Si (space group Fd-3m), Se on Si's site at the 90° Shockley partial, Burgers vector 1/6⟨112⟩, line along ⟨110⟩, glide plane (111), core structure: glide set, with the single-period reconstruction, one defect per 15.4 Å of line by DFT-r2SCAN -> nearest-neighbour distance of Se in the bulk, charge state +1 2.54 Å, q_Löwdin(Se), bulk, defect charge +1 0.04 e, Hirshfeld magnetic moment of Se in the bulk in charge state +1 0.05 Bohr magnetons